Compound, Space group, Case, Theory, Result
MoSeTe, "Pm, #6", (001)-plane biaxial strain: +0.8%, rev-vdW-DF2, electron effective mass m* 0.79 m_e
Zn3SeTe2, P3m1, -, PET-OMAD-S+D3(BJ) (machine-learned potential), E_form -0.38 eV per atom